Simulation summary

r²SCAN run on CuMnCrS₄ (Imma) finished: Bader volume averaged over Cu sites = 13.5 Å^3, Bader volume averaged over Mn sites = 9.3 Å^3, Bader volume averaged over Cr sites = 9.4 Å^3, Bader volume averaged over S sites = 21.7 Å^3
r²SCAN run on CuV₂Se₄ (Pm) finished: Bader volume averaged over Cu sites = 14.6 Å^3, Bader volume averaged over V sites = 10.3 Å^3, Bader volume averaged over Se sites = 26.5 Å^3
r²SCAN run on Pt₆CuAl (P4/mmm) finished: Bader volume averaged over Pt sites = 17.0 Å^3, Bader volume averaged over Cu sites = 10.1 Å^3, Bader volume averaged over Al sites = 4.8 Å^3
r²SCAN run on BaLaAg₂ (Pmn2₁) finished: Bader volume averaged over Ba sites = 31.9 Å^3, Bader volume averaged over La sites = 28.1 Å^3, Bader volume averaged over Ag sites = 34.1 Å^3
r²SCAN run on weberite-type Gd₃TaO₇ (C222₁) finished: Bader volume averaged over Gd sites = 14.6 Å^3, Bader volume averaged over Ta sites = 9.0 Å^3, Bader volume averaged over O sites = 14.1 Å^3
r²SCAN+rVV10 run on C₆H₁₀N₄O₈S₂Zn (P1̄) finished: Bader volume averaged over Zn sites = 8.9 Å^3, Bader volume averaged over C sites = 9.9 Å^3, Bader volume averaged over O sites = 16.3 Å^3, Bader volume averaged over N sites = 12.0 Å^3, Bader volume averaged over H sites = 3.3 Å^3, Bader volume averaged over S sites = 5.0 Å^3
r²SCAN run on YNi₃B₂ (P6/mmm) finished: Bader volume averaged over Y sites = 13.2 Å^3, Bader volume averaged over Ni sites = 11.7 Å^3, Bader volume averaged over B sites = 9.0 Å^3
r²SCAN run on Mg₅CuAu₄ (P4/mmm) finished: Bader volume averaged over Mg sites = 5.7 Å^3, Bader volume averaged over Cu sites = 24.6 Å^3, Bader volume averaged over Au sites = 29.3 Å^3